Calculated properties

LAK on r²SCAN geometries gives an O atom (bonded to 2 In and 1 Ga at 1.91 to 2.15 Å) (the lower in coupling of 2 such) in amorphous In-Ga mixed oxide with a molar In-to-Ga ratio of 1:2 (melt-quench model no. 3, without defects) (remark: such values missed their lab check; a learned potential made the glass) a quadrupole coupling C_Q of ¹⁷O of -2.73 MHz.

r²SCAN with semicore states predicts that an O atom (bonded to 2 In and 1 Ga at 1.87 to 2.20 Å) in amorphous In-Ga mixed oxide with a molar In-to-Ga ratio of 2:1 (melt-quench model no. 5, without defects) (remark: such values missed their lab check; a learned potential made the glass) has a quadrupole coupling C_Q of ¹⁷O of 4.16 MHz.

LAK on r²SCAN geometries gives an O atom (bonded to 1 In, 1 Ga and 1 Zn at 1.81 to 2.16 Å) in a-In–Ga–Zn–O with cation ratio In:Ga:Zn = 2:1:3 (melt-quench model no. 5, without defects) (remark: such values missed their lab check; a learned potential made the glass) a quadrupole coupling C_Q of ¹⁷O of 3.77 MHz.

HSE06 on r²SCAN geometries predicts that an O atom (neighbours Ga at 1.81 Å (which has 4 O), In at 2.06 Å (5 O), In at 2.11 Å (6 O); 2.13 Å from the defect) at an O vacancy (charge +2; the missing O was bonded to 1 In, 1 Ga and 1 Zn; nearest metals Ga at 2.4 Å, In at 2.5 Å, Zn at 2.6 Å, Ga at 2.8 Å and Zn at 3.3 Å) in InGaZnO4 (amorphous, low density, 5.24 g/cm³) (remark: such values missed their lab check; a learned potential made the glass) has a quadrupole coupling C_Q of ¹⁷O of 5.58 MHz and a field-gradient asymmetry η of 0.18.